Simulation summary

ordered AuBr0.5I0.5 in No. 101, 2D slab, 1 layer thick
functional: r2SCAN+D3(BJ)
formation energy from the elements: -0.2 eV per atom

MgYHgTl in No. 216
functional: PBEsol
minimum optical phonon frequency ω_min at the Γ point (imaginary modes negative): 71.95 1/cm

Mo3VSe8 in Pmm2, neutral Mo vacancy (site 3 of 3), 24-atom cell, from the pure elements
functional: r2SCAN
remark: doubtful: it includes the strain energy of another functional's geometry
E_f: 5.5 eV

Ta4Nb2C3 in No. 157, neutral Nb vacancy, 27-atom supercell
functional: r2SCAN
near-Fermi-level density of states (DOS, window half-width ≈ 0.4 eV): 0.391 states/eV per atom